Computed values

TiW₃ (space group P4/mmm, #123)
functional: r2SCAN
n(Ti 3d) per atom summed over filled states: 2.9
normalized first moment of the occupied Ti 3d projected density of states about E_F: -1.53 eV
n(W 5d) per atom summed over filled states: 5.0
normalized first moment of the occupied W 5d projected density of states about E_F: -2.31 eV

Ce₂NbReN₆ (space group P2₁/c, #14)
functional: r2SCAN
n(Re 5d) per atom summed over filled states: 4.3
normalized first moment of the occupied Re 5d projected density of states about E_F: -5.08 eV
n(N 2p) per atom summed over filled states: 3.9
normalized first moment of the occupied N 2p projected density of states about E_F: -3.83 eV

Ti3NiRh2GaAl2 (space group Amm2)
functional: r2SCAN
V_zz at the Ni nucleus: 1.97 ×10²¹ V/m²
nickel electric field gradient (EFG) asymmetry parameter: 0.32
absolute value of the nuclear quadrupole coupling constant of nickel: 7.72 MHz
maximum nickel nuclear quadrupole resonance (NQR) frequency: 3.92 MHz
V_zz at the Rh nucleus: 11.6 ×10²¹ V/m²
rhodium electric field gradient (EFG) asymmetry parameter: 0.26

C10H10Cl2N6O (space group P-1)
functional: r2SCAN with spin–orbit coupling
spin-orbit-induced spin splitting in the valence band: 0.00 meV
k-linear spin-splitting coefficient of the valence band: 0.00 eV Å
spin-orbit-induced spin splitting in the conduction band: 0.00 meV
k-linear conduction-band spin-splitting coefficient: 0.00 eV Å

PbICl (lead chloroiodide) (space group Pnma, #62)
functional: r2SCAN+rVV10
V_zz at the Pb nucleus: 5.85 ×10²¹ V/m²
lead electric field gradient (EFG) asymmetry parameter: 0.05
V_zz at the I nucleus: -11.4 ×10²¹ V/m²
iodine electric field gradient (EFG) asymmetry parameter: 0.05
absolute value of the nuclear quadrupole coupling constant of iodine: 190 MHz
maximum iodine nuclear quadrupole resonance (NQR) frequency: 57.0 MHz

Sr₂AgGe₃ (space group Fmmm, #69)
functional: r2SCAN
imaginary part of the interband dielectric function at 3 eV: 12
imaginary part of the interband dielectric function at 5 eV: 7.2

CaAg₃Al₅ (space group Cmcm, #63)
functional: r2SCAN
real permittivity ε′ at 633 nm: -7.4
imaginary part of the dielectric function at 633 nm: 29

Tl₃MoBr₇ (space group Cm, #8)
functional: HSE06
maximum absolute local magnetic moment on Mo (atomic-sphere integration): 2.11 Bohr magnetons
maximum absolute local magnetic moment on Br (atomic-sphere integration): 0.18 Bohr magnetons